Simulation summary

Formula & System & Theory & Remark & Charge state of the O atom by Bader charge partitioning [e] \\
\hline
interstitial O in a stack of monoclinic HfO2(010) between TiN(001) electrodes with 3.7 more O per nm² & 2.3 Å inside the electrode from interface 1, 9.4×10¹³ per cm² & DFT (PBEsol) & one site in one model; the defect moves or rebonds away from this site & -1.33 \\